rearranged model of amorphous Al2O3 with OH termination in which chlorine replaces 1.8 OH groups per square nanometer, 1.11 nm² slab cell | RPBE//r2SCAN+rVV10 (remark: a rebuilt layer, which a real surface needn't reach; one patch of a glass that a learned potential made) | shift of the vacuum level from the unmodified surface (against the potential deep in the slab) 1.40 eV
α-SiO2(0001) (quartz, bare siloxane termination + 7.0 adsorbed HBr per nm²), 1.44 nm² slab cell | HSE06//r2SCAN+rVV10 (remark: a rebuilt layer, which a real surface needn't reach) | shift of the vacuum level from the unmodified surface (against the potential deep in the slab) 0.91 eV
initially bare (10-10)-oriented AlN after a surface uptake of 6.5 × 10¹⁴ HF/cm², 0.93 nm² slab cell | r2SCAN+rVV10 | shift of the vacuum level from the unmodified surface (against the potential deep in the slab) 2.24 eV
initially bare rutile TiO2(110), after adsorbing 0.9 HCl per nm², 1.15 nm² cell | HSE06//r2SCAN+rVV10 (remark: sensitive to the slab's thickness) | shift of the vacuum level from the unmodified surface (against the potential deep in the slab) 0.15 eV
wurtzite ZnO(0001), hydroxylated at 5.6 bridging OH per nm², with F substituted for 5.5 OH per nm², 1.08 nm² slab cell | RPBE//r2SCAN+rVV10 (remark: the polar slab has an unscreened field) | shift of the vacuum level from the unmodified surface (against the potential deep in the slab) 2.47 eV
Si(111) with top-site Cl termination (one Cl per top Si atom) and 0.9 F per nm² substituted for Cl, 1.15 nm² slab cell | RPBE//r2SCAN+rVV10 (remark: r2SCAN+rVV10 missed its lab check on level shifts) | shift of the vacuum level from the unmodified surface (against the potential deep in the slab) 0.07 eV
OH/H2O-terminated GaN(0001) (3:1, one ligand on every top Ga) after HF adsorption at 1.0 nm⁻², 1.05 nm² slab cell | r2SCAN+rVV10 (remark: the polar slab has an unscreened field; the starting surface has a lower form) | shift of the vacuum level from the unmodified surface (against the potential deep in the slab) 0.11 eV
pristine monoclinic HfO2(-111) slab after adding 0.8 HBr per nm² as adsorbate, 1.31 nm² slab cell | r2SCAN+rVV10 | shift of the vacuum level from the unmodified surface (against the potential deep in the slab) 0.15 eV
rearranged form of bare β-Si3N4(0001), after replacing 2 N by 3 O at 2.0 places per nm², 1.50 nm² slab cell | HSE06//r2SCAN+rVV10 (remark: a rebuilt layer, which a real surface needn't reach) | shift of the vacuum level from the unmodified surface (against the potential deep in the slab) 0.34 eV
initially bare monoclinic ZrO2(-111), after replacing 0.8 O per nm² by 2 Cl each, 1.33 nm² cell | rev-vdW-DF2//r2SCAN+rVV10 | shift of the vacuum level from the unmodified surface (against the potential deep in the slab) 0.36 eV
HF/fluorinated In2O3(111) (bixbyite, 0.6 HF per nm² adsorbed on a surface with 3.4 bridging F per nm²), 1.78 nm² slab cell | RPBE//r2SCAN+rVV10 | shift of the vacuum level from the unmodified surface (against the potential deep in the slab) -0.15 eV